Calculated properties

Q: What does r²SCAN+rVV10//rev-vdW-DF2 give for the reaction Ru(Me-amd)2(CO)2(g) + 2 AlH3(N(CH3)3)(g) → Ru(s) + 2 AlH2(Me-amd)(g) + 2 N(CH3)3(g) + 2 CO(g) + H2(g) (Me-amd: N,N'-dimethylacetamidinate) (remark: this method missed its lab check, putting depositions too far uphill)?
A: The ΔE_elec of reaction is 0.80 eV, the reaction free energy at 200 °C with each gas at 1 bar is -2.28 eV, the reaction free energy at 300 °C with each gas at 1 bar is -2.86 eV and the reaction free energy at 400 °C with each gas at 1 bar is -3.43 eV.